Simulation summary

According to r2SCAN, CoSbSe (20-1) [P2/m, #10] has a surface energy γ of 0.68 J m-2.

According to r2SCAN, a neutral zinc vacancy (V_Zn) in ordered Mg0.125Zn0.875Se [F-43m, #216] (Zn-rich) has an E_form of 3.86 eV.